- clean W(110), surface W atom (bonded to 2 H and 10 W, and to 2 C of the adsorbate; 0.2 Å above the adsorbate-free surface's top heavy atom) beside intact adsorbed (2,4-dimethylpentadienyl)(ethylcyclopentadienyl)ruthenium, areal coverage of 0.88 per square nanometer: r2SCAN on r2SCAN+rVV10 geometries (remark: partly dissociated, with a bond stretched by over 18%) Q_Bader of W (ground state) 0.26 e, final-state partial charge on W from Bader analysis, including the charge of the core hole -0.28 e